Computed values

According to PBEsol on r2SCAN+rVV10 geometries, a shorted capacitor of polar (Pca21) HfO2 (001) between Ti-ended TiN(111) electrodes (8 cation planes thick, rock-salt TiN strained to fit the film, abrupt single-domain model, polarization counted from cubic fluorite, with 1 O added for each outermost cation at its top interface, polarized away from the top interface) (remark: the same calculation in HSE06 missed its lab check) has an electron Schottky barrier height with polarization pointing away from the interface of 1.35 eV, an electron Schottky barrier height with polarization pointing toward the interface of 1.11 eV, a depth of the valence-band maximum below the electrode Fermi level (P away from the interface) of 3.03 eV and a hole Schottky barrier height with polarization pointing toward the interface of 3.26 eV.

At the HSE06 band edges on the r2SCAN+rVV10 line-up level, an MFM capacitor at V = 0 (film: Pca21 Hf0.5Zr0.5O2 (001), both electrodes: TiN (111) with Ti termination) (8 cation planes, ordered alloy model, TiN in the rock-salt structure strained to fit the film, abrupt interfaces with a single polar domain, P counted from cubic fluorite, 1/6 O taken out for each outermost cation at the top interface, polarized away from the top interface) (remark: this method missed its lab check; the film became distorted at an interface) shows an electron Schottky barrier height with polarization pointing toward the interface of 0.80 eV.